DFT results

MoN5Nb4 (space group Amm2) was studied in PBEsol, where its minimum optical phonon frequency ω_min at the Γ point (imaginary modes negative) equals 207.8 cm-1, its EPC constant λ equals 0.280 and its electronic MFP λe (T = 300 K) equals 11.21 nm.
CaAgZn2 (space group R3m) was studied in PET-MAD-S 1.6 (machine-learned potential), where its bulk modulus B equals 42 GPa.
FeMn4Pd3 (space group P4/mmm) was studied in r2SCAN, where its average DOS within approximately ±0.2 eV of the Fermi level equals 0.466 states/eV per atom, its electron spin polarization in an energy window around EF equals -41.11 % and its maximum local spin moment equals 4.221 Bohr magnetons.
Within MACE-MPA-0 (machine-learned potential), K5CuO4 (space group C2/m) is found to have an enthalpy of formation of -1.1 eV atom⁻¹.
Y2Ga2Se (space group R-3m) was studied in HSE06 (remark: doubtful: it includes the strain energy of another functional's geometry), where its enthalpy of formation equals -1.3 eV atom⁻¹.
Al4Ta2Ti (space group I4/mmm) was studied in r2SCAN, where its enthalpy of formation equals -0.3 eV atom⁻¹.
Within Stillinger-Weber (force field), Cd3SSe3TeZn2 (space group Cm) (+1% uniaxial strain along [010]) (remark: without LO-TO splitting) is found to have a highest Γ-point phonon frequency of 403 cm-1.
BaCaSe4Sr2 (space group P2/m) was studied in r2SCAN, where its computed bandgap equals 2.5 eV.